Simulation summary

According to r²SCAN, MgNiFe2Te4 in I-42m has a magnetization M of 0.00 μB/atom. According to r²SCAN+rVV10, macedonite (lead(II) titanate) has a formation energy from the elements of -2.60 eV/atom. As measured, it has a formation enthalpy of -1198.7 kJ/mol (macedonite, 298.15 K). At the LAK level, Li5SiP3 in Imm2 shows a volume per atom of 15.9 Å3/atom. According to r²SCAN+U, LuFeO2(OH)2 in Cc has a ρ of 6.40 g/cm^3. According to r²SCAN+D4, BiCdO2I in I4mm has a magnetization M of 0.00 μB/atom. According to r²SCAN+U, Pr2NiMnO6 double perovskite has a formation energy from the elements of -2.78 eV/atom. According to GGA-PBE, KTaB2O6 in Pmn21 has a volume per atom of 14.1 Å3/atom. According to GGA-PBE, Gd2CuSi in Fm-3m has a volume per atom of 21.9 Å3/atom. According to r²SCAN+rVV10, wolframite-type ferric niobate has a max. atomic moment of 3.86 μ_B, a saturation magnetisation μ_0M_s of 0.00 T and an energy of the lowest non-ferromagnetic order relative to the ferromagnetic state of -25.9 meV per magnetic atom. According to HSEsol, CaCuScS3 in P21/m has a volume per atom of 18.9 Å3/atom. According to HSEsol, CsTlWO4 in P3m1 has a formation energy from the elements of -1.90 eV/atom. At the r²SCAN+rVV10 level, Ta2CS in P63/mmc shows a magnetization M of 0.00 μB/atom. According to r²SCAN, Li7Ca4Bi5 in I-4 has a ρ of 4.55 g/cm^3, a ΔE vs. competing phases of 113 meV/atom and a cohesion energy of 2.69 eV/atom. At the r²SCAN level, TiNiGe in Pnma shows a shear modulus of 92 GPa and an elastic modulus of 234 GPa. According to r²SCAN, La2ZnZrO6 in P21/c has a ρ of 6.58 g/cm^3, a ΔE vs. competing phases of 32 meV/atom and a cohesion energy of 6.51 eV/atom. At the r²SCAN level, KCN in P63mc shows a formation energy from the elements of -0.30 eV/atom. Experimentally, KCN (Fm-3m) has a formation enthalpy of -113 kJ/mol (298 K).